r2SCAN run on ferroelectric lithium niobate (space group R3c), interstitial Ag atom (Agᵢ) (remark: the guest may have taken a host atom's site; this charge state isn't settled) finished: Bader charge on Ag for defect charge state q = +3 = 1.25 e
r2SCAN run on cubic dysprosium oxide, interstitial Ag atom (Agᵢ) finished: Bader charge on Ag for defect charge state q = +3 = 0.87 e, Bader charge on Ag for defect charge state q = +2 = 0.70 e, Bader charge on Ag for defect charge state q = +1 = 0.46 e